At the DFT-r2SCAN level, Hf2InN (space group No. 194) shows a V/N of 16.7 Å^3/atom. At the DFT-r2SCAN level, Tl2TaV5O16 (space group Pm) shows a V/N of 14.2 Å^3/atom. According to r²SCAN+rVV10, NaNbMo3Se6S2 (space group P63/mmc) has a V/N of 22.4 Å^3/atom. According to DFT-r2SCAN, Ni6In4SnBi3 (space group R3m) has a V/N of 20.8 Å^3/atom.